formula & space group & system & method & remark & result \\
\hline
SrPd2As2 & I4/mmm & +3% biaxial strain in the (001) plane & revTPSS & doubtful: the k-mesh, or the interpolation on it, may be too coarse & electronic density of states near the Fermi level (within about 0.2 eV) 0.401 states/eV per atom \\
ordered W$_{0.6}$Mo$_{0.4}$ & Fmmm & ε$_{biax}$ = -3% in the (001) plane, all other strains zero & DFT (PBEsol) & - & electronic density of states near the Fermi level (within about 0.2 eV) 0.528 states/eV per atom; direction-averaged in-plane stress σ$_{ip}$ (positive for tension) -25.10 GPa \\
HfZrTi$_{2}$Si$_{4}$ & Pmm2 & - & DFT (PBE) & - & electronic density of states near the Fermi level (within about 0.2 eV) 0.450 states/eV per atom \\
AuInS2 & P3m1 & - & DFT (PBEsol) & - & electronic density of states near the Fermi level (within about 0.2 eV) 0.190 states/eV per atom \\
ScAu2 & I4/mmm & - & DFT (r2SCAN) & - & electronic density of states near the Fermi level (within about 0.2 eV) 0.340 states/eV per atom; average Fermi velocity 6.037 10⁵ m/s \\
Hf$_{4}$WC$_{5}$ & R$\bar{3}$m & ε$_{biax}$ = -1% in the (0001) plane & DFT (PBE) & - & electronic density of states near the Fermi level (within about 0.2 eV) 0.182 states/eV per atom \\
LaVS$_{4}$ & P2/m & at the lattice parameters of LaVSe$_{4}$ & DFT-LDA & - & electronic density of states near the Fermi level (within about 0.2 eV) 0.669 states/eV per atom; spin polarization near E$_{F}$ 86.58 %; maximum atom-resolved spin moment 2.068 Bohr magnetons \\
ordered Sn$_{0.25}$Ge$_{0.75}$ & R3m & - & DFT (PBEsol) & - & electronic density of states near the Fermi level (within about 0.2 eV) 0.066 states/eV per atom \\